Computed values

Zn₂CuNi₉ (P4/mmm, #123)
functional: r²SCAN
bandwidth of hyperbolic dispersion: 0.00 eV
⟨ε_2^inter⟩ (800–2500 nm): 47

V₃Fe₂ZnO₁₁ (P1̄, #2)
functional: r2SCAN+U
shortest V–O distance: 1.64 Å
shortest Fe–O distance: 1.89 Å
shortest Zn–O distance: 1.90 Å

Ag₆YCa₅ (Cmmm, #65)
functional: r²SCAN
remark: metallic, and in good metals electrons carry most of the heat
bulk modulus divided by modulus of rigidity: 2.33
longitudinal wave velocity: 3.64 km s⁻¹
shear sound velocity: 1.90 km s⁻¹
average elastic wave velocity v_m: 2.13 km s⁻¹
Debye temperature: 217 K
minimal lattice thermal conductivity (k_min): 0.49 W/(m K)

Ho₄Na₅Si₄O₁₆F (I4̄, #82)
functional: r²SCAN
remark: 4f levels left out
dE_g/dP: 59.5 meV/GPa
computed V(dE_g/dV): -7.23 eV
computed direct-gap volume deformation potential a_V: -7.54 eV
bulk modulus of elasticity: 121 GPa